Calculated properties

| Crystal | Space group | Case | Functional | Remark | Result |
|---|---|---|---|---|---|
| amorphous InGaZnO4 (a-InGaZnO4) | - | Zn atom (bonded to 4 O at 1.86 to 2.12 Å), defect-free, melt-quenched sample 1 | r2SCAN meta-GGA | such values missed their lab check; a learned potential made the glass | ⁶⁷Zn quadrupole coupling C_Q (eQV_zz/h) -26.6 MHz; EFG tensor asymmetry 0.80 |
| 2×2 adatom structure of clean Ge(111) | - | neutral As atom on Ge's site, surface supercell of 1.66 nm² | rev-vdW-DF2//r2SCAN+rVV10 | r2SCAN+rVV10 missed its lab check | segregation energy from the sixth atomic layer to an adatom's place (negative if favourable) -0.34 eV; segregation energy from the sixth atomic layer to the top atomic layer (a threefold site) (negative if favourable) -0.83 eV; subsurface segregation energy from layer 6 to layer 2, negative if favored -0.53 eV; total-energy difference E_3rd layer − E_6th layer -0.20 eV |
| C impurity at the hcp Ru (11-24)[1-100] symmetric tilt GB | - | interstitial, 3.1 solute atoms/nm² | r2SCAN + Landauer transport | this method missed its lab check on pure metals' clean boundaries; may not be converged | excess specific resistance relative to the clean boundary -0.136 fΩ m²; specific resistance (resistance × area) 0.607 fΩ m²; 1 − T̄ (T̄ = mean electron transmission probability) 51.7 %; Landauer conductance per unit area 0.8514 ×10¹⁵ S/m² |
| 4H-SiC (space group P6₃mc) with 1.56% of the Si atoms replaced by Ga (7.6×10²⁰ cm⁻³) | - | periodic supercell, dopant charge state q = 0, h site next to 4 C, undoped r2SCAN cell parameters, site point group 3m, SOC not included | TASK on r2SCAN geometries | not checked against measurements; another form is close in energy, and other methods may prefer it | doping-induced valence band edge shift (aligned at the host cores) 0.100 eV; fraction of spectral weight preserved at the valence band edge 85 %; VBM weight on Ga 3.4 %; conduction-band shift ΔEc relative to the undoped crystal, aligned at the host cores 0.057 eV; spectral weight retained by the conduction band edge 99 %; percentage contribution of gallium to the conduction band minimum (CBM) 0.6 % |
| monoclinic hafnium dioxide | - | Sn substituting for Hf (Sn(Hf)), most favourable atomic arrangement for each defect charge | HSE06 hybrid DFT | it may have changed its form; not checked against measurements | strain-induced shift in formation energy under -2% in-plane biaxial strain on (001), q = -2, EF = E_VBM 526 meV |
| surface reaction CH3C(CH2)N_ads → CH3C(CH)N_ads + H_ads on CoSi(100), Co/Si termination | - | - | r2SCAN+rVV10//rev-vdW-DF2 | the same calculation in rev-vdW-DF2 missed its lab check; the energy of spin polarization is rev-vdW-DF2's; the slab's lower magnetic state isn't used | activation energy (Ea) relative to the adsorbed reactant state 0.60 eV |
| SiO2(101) (α-cristobalite, single SiOH: 4.9 nm⁻²) | - | C atom (in C2H5Cl3Ta; bonded to 3 H and C) of the adsorbed product of the step O-TaCl4* + BEt3 → O-TaEtCl3* + BEt2Cl (earlier: TaCl5 binds at O-H and loses Cl as HCl), coverage = 0.61/nm2 | r2SCAN+rVV10 | the product may have lower forms | d_C-H 1.09 Å; d_C-C 1.53 Å; Δz above the uppermost heavy atom of the adsorbate-free surface 2.1 Å |
| free pair of neutral magnesium and tungsten atoms | - | lowest state found, V(r)/(Z_1Z_2e²/4πε_0r) | scalar-relativistic r2SCAN | not checked against measurements | screening function at r = 0.6 Å 0.0329; screening function at r = 0.7 Å 0.0223; screening function at r = 0.8 Å 0.0159 |
| elementary step CH3CH(CH3)O* → CH3CHCH3* + O* on the Al-terminated (110) surface of γ-TiAl | - | - | RPBE//rev-vdW-DF2 | not checked against measurements | reaction energy with each species adsorbed separately -0.71 eV |
| elementary step acac* + O* → CH3C(O)CC(CH3)O* + OH* on the (110) surface of molybdenum | - | acac: acetylacetonate | RPBE//rev-vdW-DF2 | not checked against measurements | reaction energy with each species adsorbed separately 0.53 eV |
| amorphous Ga-Zn oxide (Ga:Zn = 1:1) | - | Ga atom (neighbours O at 1.83, 1.84, 1.85 and 1.89 Å; nearest metal Zn at 2.98 Å; 4.67 Å from the defect) at an O vacancy (charge +1; the missing O was bonded to 1 Ga and 2 Zn; nearest metals Ga at 1.7 Å, Zn at 2.0 Å, Zn at 2.1 Å, Zn at 2.9 Å and Zn at 3.8 Å) | r2SCAN meta-GGA | not checked against measurements; a learned potential made the glass; this method's Ga and In couplings were 30 to 70% too small in two measured radicals; the isotropic part lacks core polarization; this form is never the stable one in HSE06 | isotropic hyperfine coupling a_iso of gallium-69 39.3 MHz; smallest-magnitude principal value of the ⁶⁹Ga hyperfine tensor 36.9 MHz; intermediate-magnitude principal component of the gallium-69 hyperfine interaction 37.3 MHz; largest-magnitude principal component of the gallium-69 hyperfine interaction 43.9 MHz |
| cubic IrLaSi | P2_13 | r2SCAN-relaxed structure | r2SCAN meta-GGA | - | Sharvin conductance per unit area through the (001) plane 0.212 ×10¹⁵ S/m²; Sharvin conductance per unit area through the (110) plane 0.224 ×10¹⁵ S/m²; Sharvin conductance per unit area through the (111) plane 0.233 ×10¹⁵ S/m² |
| Si(110), with one H on each top Si atom | - | reaction Si-H* + Si2H6 → Si-SiH2(SiH3)* + H2, 1.25 nm² cell | rev-vdW-DF2//r2SCAN+rVV10 | r2SCAN+rVV10 missed its lab check on barriers | activation energy from the adsorbed state 2.48 eV; ΔETS (vs. separated reactants) 2.23 eV |
| an isolated pair of neutral Ca and Cs atoms | - | lowest electronic state found, classical scattering by the repulsive part of the potential, Cs striking Ca at rest, by laboratory energy | scalar-relativistic r2SCAN | not checked against measurements | Sn at 432 eV 805 eV Å²; Sn at 1295 eV 1400 eV Å²; Sn at 4316 eV 2280 eV Å²; Sn at 12949 eV 3400 eV Å² |
| polar Pca2₁ Hf0.5Zr0.5O2 containing Ga on 6.25% of cation sites together with compensating O-site vacancies on 1.56% of O sites | - | (001) film, +1% biaxial strain, Hf15Zr15Ga2O63 SQS cell, homogeneous polarization switching via the tetragonal phase | HSE06 on r2SCAN+rVV10 geometries | not checked against measurements; the tetragonal structure is distorted | ΔEsw (switching barrier) 36.4 meV per formula unit |
| gaseous BrF⁻ | - | doublet, anion of: bromine monofluoride | ωB97X-D3(BJ) | - | zero-point energy correction 0.018 eV; harmonic vibrational wavenumber 293 cm-1 |
| MgO | Fm-3m | interstitial Fe, charge +1, 3 unpaired electrons, no free-carrier scattering, 1e20 defects/cm³ | HSE06 (partly with r2SCAN force constants) + T-matrix and Boltzmann transport | the same calculation in r2SCAN missed its lab check on dopants that give free carriers; the defect's scattering is probably a little low; leaves out scattering by the defect's spin or reorientation; rough, as an atom is too loosely held to be harmonic | κL at 200 K 40.3 W m-1 K-1; κL at 400 K 25.9 W m-1 K-1; κL at 600 K 18.4 W m-1 K-1 |
| bulk Ge (Fd-3m) containing Bi_Ge defects at a site fraction of 0.463% (2.0×10²⁰ cm⁻³) | - | neutral dopants arranged periodically, fixed undoped r2SCAN cell, without spin-orbit interaction, Ec evaluated at L | LAK on r2SCAN geometries | not checked against measurements | dopant scattering strength for electrons 0.03 eV from the band edge at scattering vector 1.11 Å⁻¹, as rms matrix element times cell volume 110 eV Å³ |
| amorphous indium gallium oxide with an atomic In:Ga ratio of 2:1 | - | O atom (bonded to 1 In and 2 Ga; 1.70 Å from the defect) at interstitial H (charge -1; as a hydroxyl; nearest metals Ga at 2.4 Å, In at 2.4 Å, Ga at 2.4 Å, In at 2.7 Å and Ga at 2.7 Å) | r2SCAN meta-GGA | not checked against measurements; a learned potential made the glass; the structure isn't a minimum in HSE06; metals trap two of the electrons, and in HSE06 such forms are almost never as stable as charge +1; without the cell's charged background, about 0.2 eV higher per unit of positive charge; with the core hole its sign may differ | O 1s binding energy shift in the initial-state approximation, relative to the O mean in the pristine film 0.19 eV; initial-state chemical shift of the O 1s XPS binding energy from the same atom's defect-free value -0.35 eV |
| rutile titania | P4_2/mnm | Fe substituting for Ti (Fe(Ti)), charge -2, spin 2, about D2h symmetry, nucleus: O with 2 Ti at 1.88 Å and 1 Fe at 2.04 Å, 2.04 Å from the atom with the most spin, mean of 2 alike | PBEsol on HSE06 geometries | - | isotropic part of the ¹⁷O hyperfine tensor -10.6 MHz; anisotropic ¹⁷O hyperfine coupling constant b (A∥ = a + 2b) -0.93 MHz; ¹⁷O CQ -1.90 MHz; Voronoi spin population of the atom 0.058 electrons |
| CsCl-type ReTi | - | r2SCAN-relaxed structure | LAK + Boltzmann transport with a constant mean free path | not checked against measurements | transverse orbital magnetoresistance Δρ/ρ at Bλ = 100 T nm (averaged over three axes) 0.31 %; transverse orbital magnetoresistance Δρ/ρ at Bλ = 1000 T nm (averaged over three axes) 12 %; longitudinal Lorentz-force magnetoresistance Δρ/ρ0 (three-axis mean, B × mean free path = 100 T nm) 0.075 %; longitudinal Lorentz-force magnetoresistance Δρ/ρ0 (three-axis mean, B × mean free path = 1000 T nm) 1.9 % |
| the reaction CH3N(CH)CH2CH2N(CH3)CH3* → CH3N(C)CH2CH2N(CH3)CH3* + H* on Al/Ni-terminated NiAl(110) | - | - | r2SCAN+rVV10//rev-vdW-DF2 | not checked against measurements | reaction energy with each species adsorbed separately -0.17 eV |
| amorphous Si3N4 with 4.3 NH2 and 4.3 NH per nm² | - | reaction N-H* + SiH3Cl → N-SiH3* + HCl, 1.16 nm² cell | HSE06-D3(BJ)//r2SCAN+rVV10 | not checked against measurements; its edge-sharing tetrahedra may be unusually reactive; one patch of a glass that a learned potential made; the slab has a lower form | reaction energy to the fully separated products, referenced to the separated reactants 0.09 eV |
| Mo((CH3)3CN)2 adsorbed on Si-terminated hexagonal MoSi2(10-11) | - | - | rev-vdW-DF2 | - | max. Mo-N bond length (adsorbate) 2.15 Å; max. C-N bond length (adsorbate) 1.53 Å |
| gas-phase dissociative ionization e⁻ + MoOCl(NEtMe) → MoCl(NEtMe)⁺ (rearranged) + O + 2 e⁻ | - | - | PBE0-D3(BJ)//ωB97X-D3(BJ) | not checked against measurements; a ground state's spin is unsure | thermochemical reaction threshold ΔE(0 K) 12.97 eV |
| the gas-phase dissociative electron attachment e⁻ + Sn(OtBu)4 → Sn(OtBu)3 + OtBu⁻ | - | - | ωB97M-V//ωB97X-D3(BJ) | not checked against measurements | thermochemical reaction threshold ΔE(0 K) 1.63 eV |
| amorphous In-Ga-Zn oxide (In:Ga:Zn = 2:1:2) | - | O atom (neighbours Zn at 1.95 Å (which has 4 O), In at 2.08 Å (5 O), Ga at 2.15 Å (5 O), Zn at 2.18 Å (5 O)), defect-free, quenched sample 2, 1 eV broadening, energy scale calibrated to ZnO's measured peak | LAK with a full core hole on r2SCAN geometries | such values missed their lab check; a learned potential made the glass | E_onset (O K-edge, σ = 0.25 Mb) 531.24 eV; intensity-weighted mean energy of the O K-edge absorption (528–548 eV) 538.56 eV; photon energy of the 1st of 4 absorption maxima at the oxygen K edge 534.8 eV; O K-edge absorption peak energy (2nd of 4 peaks) 537.1 eV; energy position of peak 3 of 4 in the O K-edge absorption spectrum 540.4 eV; location of the 4th of 4 maxima in the O K-edge absorption cross-section 545.3 eV |
| amorphous Ga2O3 (a-Ga2O3) | - | O atom (bonded to 3 Ga at 1.84 to 2.26 Å), defect-free, melt-quenched sample 4 | HSE06 on r2SCAN geometries | such values missed their lab check; a learned potential made the glass; the sign means little, as η is near 1 | ¹⁷O quadrupole coupling C_Q (eQV_zz/h) -4.76 MHz |
| Au3In | Pmmn | with the a axis shorter than b | RPBE | not checked against measurements | electron-phonon coupling parameter 0.680; electron–phonon transport coupling parameter λtr for current along a 0.728; b-axis transport EPC constant 0.771; transport electron-phonon coupling strength λtr for current along c 0.698; Allen-Dynes logarithmic average phonon frequency 4.97 meV |
| formation of cyclo[CH2CH2CHCHCH]* and H* from cyclo[CH2CH2CH2CHCH]* on the Al3Sc(111) facet with Al/Sc termination | - | - | RPBE//rev-vdW-DF2 | not checked against measurements | reaction energy with each species adsorbed separately 0.17 eV |
| second intermediate in the aqueous cleavage of the Si-F bond of Si(OSiH3)2(OH)-F (a cluster model of fluorinated SiO2) by water | - | 3 further explicit waters, in pure water, associative path; at this point: adduct | ωB97M-V/SMD//B3LYP-D4 | - | Si–F(leaving group) Wiberg bond index 0.48; partial charge on the central Si from IAO population analysis 1.91 e; net atomic charge of the leaving F from IAO population analysis -0.65 e |
| hexagonal palladium silicide (Pd2Si) | P-62m | F at an interstitial site (F(i)), lowest-energy site, F coordinated by 1 Si, F from HF with H2 released | RPBE on rescaled r2SCAN geometries | not checked against measurements | solution energy without ZPE correction 1.83 eV; E_sol incl. r2SCAN ZPE 1.77 eV |